Computed values

## wurtzite BiGa
PET-OMAD-S (machine-learned potential) results
bulk elastic modulus: 39 GPa

## GeS2 (space group Pa-3)
vdW-DF-cx results
bulk elastic modulus: 78 GPa
lab value: GeS2 (amorphous): bulk modulus 13.5 GPa

## TiHfGeSi3 (space group C2)
PET-OMat-S (machine-learned potential) results
bulk elastic modulus: 128 GPa

## InBNP (space group P3m1)
MACE-MPA-0 (machine-learned potential) results
bulk elastic modulus: 76 GPa

## GeSi2 (space group P3m1)
GFN1-xTB (tight binding) results
bulk elastic modulus: 80 GPa

## MoWS2Se2 (space group Pm)
MACE-MPA-0+D3(BJ) (machine-learned potential) results
bulk elastic modulus: 65 GPa

## wurtzite MgTe (space group P63mc)
PBEsol results
bulk elastic modulus: 37 GPa

## wurtzite GaP
PBEsol results
bulk elastic modulus: 84 GPa
lab value: GaP (F-43m): bulk modulus 88.3 GPa

## ZnSnO3 (space group R32)
rigid-ion Morse (force field) results
bulk elastic modulus: 160 GPa

## InAgSTe (space group P1), P1 ordering, 58% unlike pairs
MACE-MPA-0+D3(BJ) (machine-learned potential) results
bulk elastic modulus: 44 GPa

## Ge3C (space group P3m1)
PET-OMAD-S (machine-learned potential) results
bulk elastic modulus: 96 GPa

## NiCo2Ru6Nb3 (space group Pmm2)
PET-OMat-S (machine-learned potential) results
bulk elastic modulus: 239 GPa